Q: What does HSE06 on r2SCAN geometries give for an O atom (bonded to 3 Ga and 1 Zn; to 2 Ga and 1 Zn without the defect; 3.60 Å from the defect) at interstitial H (charge -1; as a hydroxyl; nearest metals Ga at 2.2 Å, Zn at 2.5 Å, Ga at 2.5 Å, Ga at 2.7 Å and Ga at 3.1 Å) in gallium zinc oxide (amorphous, 5 Ga per 1 Zn) (remark: such values missed their lab check; a learned potential made the glass; metals trap two of the electrons; includes a lasting rearrangement of the glass; the sign means little, as η is near 1)?
A: The electric quadrupole coupling constant C_Q of the O-17 nucleus is -1.91 MHz.

Q: What does r2SCAN give for an O atom (bonded to 2 Ga; 3.14 Å from the defect) at interstitial H (charge -1; as a hydroxyl; nearest metals Ga at 2.4 Å, In at 2.7 Å, Ga at 2.8 Å, Ga at 3.1 Å and Ga at 3.2 Å) in indium gallium oxide (amorphous, 1 In per 2 Ga) (remark: such values missed their lab check; a learned potential made the glass; metals trap two of the electrons, and in HSE06 such forms are almost never as stable as charge +1; includes a lasting rearrangement of the glass)?
A: The electric quadrupole coupling constant C_Q of the O-17 nucleus is -5.63 MHz and the electric field gradient asymmetry parameter is 0.63.

Task: estimate the HSE06 on r2SCAN geometries result for an O atom (bonded to 4 Zn; 3.74 Å from the defect) at an O vacancy holding one H (charge +1; as H on metal; the missing O was bonded to 1 Ga and 2 Zn; nearest metals Ga at 1.8 Å, Zn at 2.1 Å, Zn at 2.8 Å, Zn at 3.2 Å and Zn at 3.3 Å) in amorphous phase of In-Ga-Zn-O with 1:1:4 cation stoichiometry (remark: such values missed their lab check; a learned potential made the glass).
Answer: electric quadrupole coupling constant C_Q of the O-17 nucleus 3.13 MHz

Q: What does r2SCAN give for an O atom (of a hydroxyl; neighbours Ga at 2.05 Å (which has 6 O), In at 2.26 Å (5 O), In at 2.34 Å (6 O); H at 0.991 Å; 0.99 Å from the defect) at interstitial H (charge +1; as a hydroxyl; nearest metals Ga at 2.7 Å, In at 2.7 Å, In at 2.8 Å, In at 2.9 Å and In at 3.0 Å) in amorphous phase of In-Ga-Zn-O with 4:1:1 cation stoichiometry (remark: such values missed their lab check; a learned potential made the glass; includes a lasting rearrangement of the glass)?
A: The electric quadrupole coupling constant C_Q of the O-17 nucleus is -4.77 MHz and the electric field gradient asymmetry parameter is 0.68.

Q: What does r2SCAN give for an O atom (bonded to 1 In and 3 Zn; 2.61 Å from the defect) at interstitial H (charge -1; as H on metal; nearest metals In at 1.8 Å, Zn at 2.4 Å, Zn at 2.5 Å, In at 2.8 Å and Zn at 3.0 Å) in amorphous phase of In-Ga-Zn-O with 2:1:3 cation stoichiometry (remark: such values missed their lab check; a learned potential made the glass; usually not the lowest form at this charge; the sign means little, as η is near 1)?
A: The electric quadrupole coupling constant C_Q of the O-17 nucleus is -1.65 MHz and the electric field gradient asymmetry parameter is 0.96.

Q: What does r2SCAN give for an O atom (of a hydroxyl; neighbours Zn at 1.95 Å (which has 4 O), Zn at 1.97 Å (4 O), Zn at 2.03 Å (4 O); H at 1.028 Å; 1.03 Å from the defect) at interstitial H (charge +1; as a hydroxyl; nearest metals Zn at 2.3 Å, Zn at 2.4 Å, Zn at 2.6 Å, Zn at 2.6 Å and Zn at 2.6 Å) in indium zinc oxide (amorphous, 1 In per 2 Zn) (remark: such values missed their lab check; a learned potential made the glass)?
A: The electric quadrupole coupling constant C_Q of the O-17 nucleus is -3.35 MHz and the electric field gradient asymmetry parameter is 0.79.

Q: What does r2SCAN give for an O atom (bonded to 2 In and 1 Zn; to 2 In and 2 Zn without the defect; 2.85 Å from the defect) at interstitial H (charge -1; as H on metal; nearest metals Zn at 1.6 Å, In at 1.9 Å, Zn at 2.4 Å, Zn at 3.1 Å and Zn at 3.4 Å) in amorphous In-Zn oxide (In:Zn = 1:3) (remark: such values missed their lab check; a learned potential made the glass; usually not the lowest form at this charge)?
A: The electric quadrupole coupling constant C_Q of the O-17 nucleus is 3.11 MHz and the electric field gradient asymmetry parameter is 0.26.

Task: estimate the HSE06 on r2SCAN geometries result for an O atom (bonded to 3 In and 1 Zn; 2.31 Å from the defect) at an O vacancy holding two H (charge 0; as two H on metals; the missing O was bonded to 4 In; nearest metals In at 1.9 Å, In at 2.1 Å, In at 2.4 Å, In at 2.6 Å and In at 3.4 Å) in indium zinc oxide (amorphous, 2 In per 1 Zn) (remark: such values missed their lab check; a learned potential made the glass).
Answer: electric quadrupole coupling constant C_Q of the O-17 nucleus 3.36 MHz

Q: What does HSE06 on r2SCAN geometries give for an O atom (bonded to 3 In and 1 Ga; 3.52 Å from the defect) at an O vacancy holding one H (charge -1; as H on metal; the missing O was bonded to 2 In and 2 Ga; nearest metals Ga at 1.9 Å, In at 2.1 Å, In at 2.2 Å, Ga at 2.3 Å and Ga at 3.6 Å) in indium gallium oxide (amorphous, 1 In per 1 Ga) (remark: such values missed their lab check; a learned potential made the glass; metals trap two of the electrons, and in HSE06 such forms are almost never as stable as charge +1)?
A: The electric quadrupole coupling constant C_Q of the O-17 nucleus is -3.46 MHz.

Task: estimate the HSE06 on r2SCAN geometries result for an O atom (bonded to 3 Ga; 3.63 Å from the defect) at an O vacancy (charge +2; the missing O was bonded to 3 Ga; nearest metals Ga at 2.1 Å, Ga at 2.1 Å, Ga at 2.2 Å, Ga at 3.1 Å and Ga at 3.1 Å) in am-Ga$_2$O$_3$ (remark: such values missed their lab check; a learned potential made the glass).
Answer: electric quadrupole coupling constant C_Q of the O-17 nucleus 5.41 MHz

Task: estimate the LAK on r2SCAN geometries result for an O atom (bonded to 3 In and 1 Zn; to 4 In and 1 Zn without the defect; 3.22 Å from the defect) at an O vacancy holding two H (charge 0; as two H on metals; the missing O was bonded to 2 In, 1 Ga and 1 Zn; nearest metals Zn at 1.7 Å, Ga at 2.0 Å, In at 2.8 Å, In at 2.8 Å and In at 3.2 Å) in amorphous In-Ga-Zn oxide (In:Ga:Zn = 3:2:1) (remark: such values missed their lab check; a learned potential made the glass; includes a lasting rearrangement of the glass).
Answer: electric quadrupole coupling constant C_Q of the O-17 nucleus -2.12 MHz

Q: What does HSE06 on r2SCAN geometries give for an O atom (bonded to 3 In and 1 Ga; 2.85 Å from the defect) at an O vacancy (charge 0; the missing O was bonded to 4 In; nearest metals In at 1.8 Å, In at 2.1 Å, In at 2.4 Å, In at 2.6 Å and In at 3.8 Å) in amorphous phase of In-Ga-Zn-O with 3:1:1 cation stoichiometry (remark: such values missed their lab check; a learned potential made the glass)?
A: The electric quadrupole coupling constant C_Q of the O-17 nucleus is -3.14 MHz.

Task: estimate the HSE06 on r2SCAN geometries result for an O atom (of a hydroxyl; neighbours Zn at 2.15 Å (which has 4 O), In at 2.22 Å (6 O), Zn at 2.33 Å (5 O); H at 0.968 Å; 0.97 Å from the defect) at interstitial H (charge -1; as a hydroxyl; nearest metals Zn at 2.5 Å, Zn at 2.8 Å, In at 2.8 Å, In at 2.8 Å and Zn at 2.8 Å) in amorphous phase of In-Ga-Zn-O with 5:1:3 cation stoichiometry (remark: such values missed their lab check; a learned potential made the glass; it may ionize in a larger cell; metals trap two of the electrons, and in HSE06 such forms are almost never as stable as charge +1; includes a lasting rearrangement of the glass).
Answer: electric quadrupole coupling constant C_Q of the O-17 nucleus -7.15 MHz and electric field gradient asymmetry parameter 0.06

Q: What does HSE06 on r2SCAN geometries give for an O atom (bonded to 1 Ga and 2 Zn at 1.84 to 1.99 Å) in gallium zinc oxide (amorphous, 1 Ga per 1 Zn) (defect-free, quenched sample 3) (remark: such values missed their lab check; a learned potential made the glass)?
A: The electric quadrupole coupling constant C_Q of the O-17 nucleus is 4.50 MHz.

Task: estimate the LAK on r2SCAN geometries result for an O atom (bonded to 1 In, 1 Ga and 1 Zn; 3.30 Å from the defect) at an O vacancy (charge +2; the missing O was bonded to 1 In, 1 Ga and 2 Zn; nearest metals Zn at 2.2 Å, Zn at 2.4 Å, Ga at 2.5 Å, In at 2.6 Å and Ga at 3.5 Å) in am-InGaZnO$_4$ (remark: such values missed their lab check; a learned potential made the glass; the sign means little, as η is near 1).
Answer: electric quadrupole coupling constant C_Q of the O-17 nucleus 4.73 MHz

Q: What does HSE06 on r2SCAN geometries give for an O atom (neighbours Ga at 2.01 Å (which has 4 O), Zn at 2.07 Å (4 O), In at 2.18 Å (4 O), In at 2.25 Å (6 O); 1.93 Å from the defect) at an O vacancy with one H 4.2 Å away (charge -1; as H on metal; the missing O was bonded to 2 In and 2 Ga; the metals nearest to the vacant site are In at 1.6 Å, Zn at 1.8 Å, Ga at 1.9 Å, Ga at 3.1 Å and Ga at 3.6 Å) in amorphous phase of In-Ga-Zn-O with 2:3:1 cation stoichiometry (remark: such values missed their lab check; a learned potential made the glass; it may ionize in a larger cell; metals trap two of the electrons, and in HSE06 such forms are almost never as stable as charge +1)?
A: The electric quadrupole coupling constant C_Q of the O-17 nucleus is 2.54 MHz and the electric field gradient asymmetry parameter is 0.19.